When trigonal HgSnS₂ (space group P-3m1, no. 164) is calculated with PET-OMAD-S (machine-learned potential), the single-crystal elastic constant C44 is 3.69 GPa, the Poisson's ratio (Voigt–Reuss–Hill average) is 0.288, the longitudinal wave velocity of the polycrystalline aggregate is 2.583 km s⁻¹, the polycrystalline shear wave velocity is 1.410 km s⁻¹ and the Debye temperature from elastic wave velocities is 159.9 K.

We ran MACE-MPA-0 (machine-learned potential) on tetragonal MnNb₂ (space group I4/mcm, no. 140) and found that its single-crystal elastic constant C44 is 36.81 GPa, its Poisson's ratio (Voigt–Reuss–Hill average) is 0.394, its longitudinal wave velocity of the polycrystalline aggregate is 5.264 km s⁻¹, its polycrystalline shear wave velocity is 2.201 km s⁻¹ and its Debye temperature from elastic wave velocities is 292.2 K.